First-principles data

As2 Mo1 S2 Sc2 [R3m, no. 160] by HSE → calculated direct gap Eg^dir 1.07 eV
Na3La(BO3)2 [P21/c] by HSE → calculated direct gap Eg^dir 5.44 eV, ρ 3.48 g/cm^3
Li5Zn2Ni3In5O15 [Cmcm] by HSE → calculated direct gap Eg^dir 2.89 eV
Cu2 Hf1 Mg1 O4 [P2/m, no. 10] by r²SCAN+U → calculated direct gap Eg^dir 2.93 eV, calculated band gap with SOC 2.69 eV
ordered Ga₀.₅Al₀.₅F₃ [R32, no. 155] by HSE → calculated direct gap Eg^dir 8.67 eV, calculated band gap with SOC 8.66 eV
Na5 S4 V1 [Pbca, no. 61] by HSE → calculated direct gap Eg^dir 2.82 eV, ρ 1.99 g/cm^3, decomposition energy (negative if stable) 31 meV per atom
wurtzite-derived orthorhombic zinc tin nitride [Pna2₁, no. 33] by r²SCAN → calculated direct gap Eg^dir 0.54 eV
AlVO2(OH)2 [C2/m] by HSE → calculated direct gap Eg^dir 3.22 eV
Al3 Ga5 O16 Zn4 [R3m, no. 160] by HSE → calculated direct gap Eg^dir 4.15 eV
kyanite-type Al2GeO5 [P-1] by HSE → calculated direct gap Eg^dir 6.16 eV, ρ 4.43 g/cm^3, decomposition energy (negative if stable) -17 meV per atom
Cu1 Sc1 Se2 [P3m1, no. 156] by HSEsol → calculated direct gap Eg^dir 2.24 eV, ρ 5.40 g/cm^3, decomposition energy (negative if stable) 12 meV per atom [measured: Cu1 Sc1 Se2 (trigonal, P-3): density = 5.39 g/cm³ (X-ray)]
Al1 Co3 O6 [Pc, no. 7] by r²SCAN → calculated direct gap Eg^dir 1.40 eV